## ordered CdS<sub>0.25</sub>Se<sub>0.25</sub>Te<sub>0.5</sub> [No. 160]
DFT (PBEsol) results
computed gap between the highest occupied and lowest unoccupied levels: 0.034 eV

## Ga4ScAlAs6 [Cm], neutral As vacancy (site 4 of 6), 36-atom cell
hybrid DFT (HSE06) results
computed gap between the highest occupied and lowest unoccupied levels: 0.387 eV
M<sub>tot</sub> per cell: 1 μB
max. atomic spin moment m<sub>s</sub>: 0.084 μB

## ordered Hg<sub>0.5</sub>Zn<sub>0.5</sub>Se<sub>0.5</sub>Te<sub>0.5</sub> [No. 160], substitutional Cu on the Hg site, 1/7 substitution
hybrid DFT (HSE06) results
remark: doubtful: the step to a band edge, which was taken from another method's bands, may not hold here
computed gap between the highest occupied and lowest unoccupied levels: 0.045 eV

## Ge6 Si7 Sn1 [No. 8]
DFT (PBE) results
computed gap between the highest occupied and lowest unoccupied levels: 0.092 eV